With PET-OMAD-S (machine-learned potential), we obtain for Al2CO (space group I-42d, tetragonal) (+1% strain applied along the [100] axis) an average κL at 300 K of 40.09 W/mK, a lattice thermal conductivity perpendicular to the c axis at 300 K of 38.76 W/mK, a κL along the c axis at 300 K of 42.73 W/mK and a mean phonon thermal conductivity κph at 300 K, excluding phonon-isotope scattering of 40.15 W/mK. Calculations on AlGe2LaTi (space group I-4m2, tetragonal) with SCAN (remark: doubtful: it includes the strain energy of another functional's geometry) yield a formation enthalpy of -0.69 eV/atom.